r2SCAN+rVV10 run on Fe2AsI (space group R3m), at 1.5 GPa finished: electronic density of states near the Fermi level (within about 0.2 eV) = 0.634 states/eV per atom, ⟨v_F⟩ = 2.379 10⁵ m/s, DOS spin polarization near E_F = -25.28 %, largest local spin magnetic moment μ_spin = 2.607 Bohr magnetons
rev-vdW-DF2 run on Bi2SbTe3 (space group P-3m1) finished: heat of formation = -0.2 eV atom⁻¹
HSE06 run on Mo2CrPdN (space group P4/mmm) (remark: doubtful: it includes the strain energy of another functional's geometry) finished: heat of formation = -0.1 eV atom⁻¹
HSE06 run on Ta5W3 (space group R32), +2% uniaxial strain along [0001] finished: theoretical VBM–CBM gap = 0.0 eV